DFT results

formula; space group; method; result
tetragonal CaLa2In; P4/mmm, No. 123; r2SCAN meta-GGA; "electric field gradient Vzz at Ca 0.84 ×10²¹ V/m²; asymmetry parameter η of the Ca EFG tensor 0.00; magnitude of CQ(Ca) 0.830 MHz; highest NQR transition frequency for Ca 0.178 MHz; electric field gradient Vzz at La 12.3 ×10²¹ V/m²; asymmetry parameter η of the La EFG tensor 0.19"
Sr4PdBi2Sb2; C2/m; r2SCAN+rVV10; "electric field gradient Vzz at Sb 14.3 ×10²¹ V/m²; asymmetry parameter η of the Sb EFG tensor 0.32; magnitude of CQ(Sb) 188 MHz; highest NQR transition frequency for Sb 55.3 MHz"